Simulation summary

Within DFT-r2SCAN, Nb3S5 in P1, #1 is found to have an E_form of -1.31 eV atom⁻¹.

La3YAu2 in Pmc2_1, #26 was studied in DFT-r2SCAN, where its E_form equals -0.63 eV atom⁻¹.

Within DFT-r2SCAN, Sr2Rh3Ge in R-3m, #166 is found to have an E_form of -0.53 eV atom⁻¹.

K4Sr2SiP4 in Cc, #9 was studied in r2SCAN+rVV10, where its E_form equals -0.81 eV atom⁻¹.